Simulation summary

MACE-MPA-0+D3(BJ) (machine-learned potential) run on SnZr2HfO8 (No. 82) (remark: without LO-TO splitting) finished: highest zone-center phonon = 700 cm-1
DFT-PBE run on aluminium tantalate (No. 65), +1.8% shear strain between [100] and [001] (remark: without LO-TO splitting) finished: highest zone-center phonon = 821 cm-1
DFT-r2SCAN run on NbTaP2 (No. 44), -1% biaxial strain in the (010) plane (remark: without LO-TO splitting) finished: highest zone-center phonon = 406 cm-1
MACE-MPA-0 (machine-learned potential) run on IrPt3Ge2Si2 (Pm) (remark: without LO-TO splitting) finished: highest zone-center phonon = 364 cm-1
DFT-PBEsol run on hcp copper, at 3 GPa (remark: without LO-TO splitting) finished: highest zone-center phonon = 272 cm-1
rev-vdW-DF2 run on Bi2Sr2Se5 (No. 164) (remark: without LO-TO splitting) finished: highest zone-center phonon = 189 cm-1
DFT-PBEsol run on Al2InP2As (No. 119) (remark: without LO-TO splitting) finished: highest zone-center phonon = 418 cm-1
r²SCAN+SOC run on rock-salt scandium monoarsenide (No. 225) (remark: without LO-TO splitting) finished: highest zone-center phonon = 234 cm-1
SevenNet-0 (machine-learned potential) run on Sr2TiBiO6 (P4/mmm) (remark: without LO-TO splitting) finished: highest zone-center phonon = 683 cm-1
rigid-ion Morse (force field) run on titanium orthosilicate (No. 150) (remark: without LO-TO splitting) finished: highest zone-center phonon = 1065 cm-1
PBE+D3(BJ) run on MoWS2Te2 (No. 187), +0.5% uniaxial strain along [0001] (remark: without LO-TO splitting) finished: highest zone-center phonon = 432 cm-1
PET-MAD-S 1.6 (machine-learned potential) run on ZrAsBr, isolated sheet, +1% biaxial strain in its plane (remark: without LO-TO splitting) finished: highest zone-center phonon = 254 cm-1
DFT-PBE run on SnCuNi2 (No. 187) (remark: without LO-TO splitting) finished: highest zone-center phonon = 302 cm-1
AM05 run on TiMo (Cmmm), +2.4% shear strain between [100] and [010] (remark: without LO-TO splitting) finished: highest zone-center phonon = 241 cm-1
DFT (LDA) run on NaCl-type strontium monoselenide (remark: without LO-TO splitting) finished: highest zone-center phonon = 143 cm-1 [expt.: zone-centre TO phonon = 141 cm⁻¹]
PBE+D3(BJ) run on HfSSe (No. 160), on the lattice of MoSSe (remark: without LO-TO splitting) finished: highest zone-center phonon = 372 cm-1